Computed values

1. orthorhombic LaYO3 (Pnma), Ca substituting for Y, 1 in 8: DFT (PBEsol) total magnetic moment per cell 0.943 μB, highest spin magnetic moment among all atomic sites 0.067 μB
2. SbScSe2Te, neutral Te-on-Sb antisite (TeSb) (site 3 of 3) in a sheet, 30-atom cell: r2SCAN+rVV10 (remark: doubtful) total magnetic moment per cell 0.333 μB, highest spin magnetic moment among all atomic sites 0.106 μB
3. C2CrO6Tl (R-3), neutral interstitial Cr (Cr_i), 30-atom cell: MGGAC total magnetic moment per cell 15 μB, highest spin magnetic moment among all atomic sites 4.154 μB
4. CdGa2O4 (P-42m), neutral Cd-site vacancy (VCd), 28-atom cell: vdW-DF-cx total magnetic moment per cell 2 μB, highest spin magnetic moment among all atomic sites 0.430 μB
5. AlCo7 (Fm-3m), neutral B interstitial (B_i), 32-atom cell: DFT (LDA) (remark: doubtful) total magnetic moment per cell 34.41 μB
6. LaRuSbO6 (P312), Cr substituting for Ru, 1 in 6: DFT (PBEsol) (remark: doubtful: the moment doesn't fit the electron count, so bands are partly filled on this k-mesh) total magnetic moment per cell 13.36 μB, highest spin magnetic moment among all atomic sites 2.237 μB
7. AgHg2I5 (P1), neutral I interstitial, 32-atom cell: DFT (PBEsol) total magnetic moment per cell 1 μB, highest spin magnetic moment among all atomic sites 0.185 μB
8. SrSc2O4 (Fd-3m), neutral Sr vacancy, 56-atom cell: hybrid DFT (HSE06) total magnetic moment per cell 2 μB
9. hexagonal delafossite CuO2Y, substitutional Cd impurity at the Cu site (CdCu), 1 in 8: DFT (r2SCAN) total magnetic moment per cell 1.001 μB, highest spin magnetic moment among all atomic sites 0.194 μB
10. Mn2RuC6N6 (P-31m), neutral H interstitial, 30-atom cell: DFT (r2SCAN) total magnetic moment per cell 1 μB, highest spin magnetic moment among all atomic sites 4.401 μB
11. L12 Pd3V, substitutional Rh impurity at the vanadium site (Rh_V), 1 in 8: optB88-vdW (remark: doubtful) total magnetic moment per cell 8.689 μB
12. BeS5Zn4 (R3m), substitutional Ga impurity at the Zn site (GaZn) (site 1 of 4), 1 in 12: DFT (r2SCAN) total magnetic moment per cell 1 μB, highest spin magnetic moment among all atomic sites 0.261 μB
13. M-O4TaY, substitutional Sn impurity at the Ta site (SnTa), 1 in 4: DFT (LDA) total magnetic moment per cell 1 μB, highest spin magnetic moment among all atomic sites 0.192 μB
14. AlNbO6Sr2 (Fm-3m), substitutional Ru impurity at the Al site (RuAl), 1 in 4: r2SCAN+D3(BJ)-ATM total magnetic moment per cell 1 μB, highest spin magnetic moment among all atomic sites 0.690 μB
15. AlCrLa3S7 (P63), neutral O interstitial (O_i), 24-atom cell: SCAN+rVV10 total magnetic moment per cell 8.001 μB, highest spin magnetic moment among all atomic sites 3.634 μB
16. O2Si (P1), substitutional C impurity at the O site (CO) (site 3 of 8), 1 in 32: DFT (LDA) total magnetic moment per cell 2 μB, highest spin magnetic moment among all atomic sites 0.558 μB